DFT results

PBEsol+DMFT run on MgNi4P2 (space group P42/mnm) finished: largest persistent d-electron local moment in the paramagnet = 0.056 μB, instantaneous d-shell moment (maximum over sites) = 0.987 μB
MACE-MPA-0 (machine-learned potential) run on La2Pd4GaAl3 (space group #21), Hf at the La position, 1-in-6 replacement (remark: doubtful) finished: energy of substitution = 1.6 eV
PET-OMat-S+D3(BJ) (machine-learned potential) run on Ba2SnBi2 (space group #12) finished: VRH shear modulus G = 9.54 GPa, Young's modulus (Voigt–Reuss–Hill average) = 25.75 GPa, maximum zone-centre vibrational frequency of the computational cell = 141.3 cm^-1, Poisson's ratio (Voigt–Reuss–Hill average) = 0.350, longitudinal acoustic velocity (polycrystalline average) = 2.434 km/s, transverse wave speed c_T in a polycrystalline solid = 1.171 km/s
DFT-r2SCAN run on TiNbAlN (space group #187), neutral N vacancy defect, 32-atom supercell finished: density of states within about 0.4 eV of the Fermi energy = 0.456 states/eV per atom
DFT-r2SCAN run on rubidium, slab cut parallel to the (001) plane, thickness ≈ 11 Å, In substituted for the outermost Rb (remark: doubtful) finished: density of states within about 0.2 eV of the Fermi energy = 0.976 states/eV per atom
DFT-HSE06 run on Cs2CaSe2 (space group #72) finished: formation energy from the elements = -1.6 eV/atom
DFT-r2SCAN run on Au3Sn3Bi (space group #148) finished: average volume per atom = 26 Å3/atom
HSEsol+SOC run on NbWS3Te (space group #25), Al at the W position (10-fold site), 1-in-4 replacement finished: density of states within about 0.4 eV of the Fermi energy = 0.266 states/eV per atom
DFT (LDA) run on MgYAu2Zn2 (11-20) surface (space group #164), 4.4 Å thick layer finished: density of states within about 0.2 eV of the Fermi energy = 0.663 states/eV per atom
r2SCAN+D4 run on Cd4Zn2Se5Te (space group #156) finished: computed widest band gap in the vicinity of the Fermi level = 0.342 eV, computed occupied-unoccupied gap = 0.342 eV
DFT-r2SCAN run on Pt14BiSi20 (space group #1), distant dopant pair finished: density of states within about 0.4 eV of the Fermi energy = 0.247 states/eV per atom
MACE-MPA-0 (machine-learned potential) run on LaScB2O6 (space group #148), Y at the La position, 1-in-4 replacement finished: energy of substitution = 0.3 eV